With optB88-vdW, we obtain for Mg2CdO3 in Immm a volume of 11.1 Å³/atom.
Calculations on SnGeSSe3 in P3m1 with PET-MAD-S 1.6+D3(BJ) (machine-learned potential) yield a volume of 23.6 Å³/atom.
With PET-OMAD-S (machine-learned potential), we obtain for YIn2Cu3O6 in C2/m (uniaxially strained by +1.2% along [001]) a volume of 14.1 Å³/atom.
Calculations on Sn5Ge4Si in Cm (uniaxially strained by +3% along [010]) with GFN1-xTB (tight binding) yield a volume of 28.2 Å³/atom.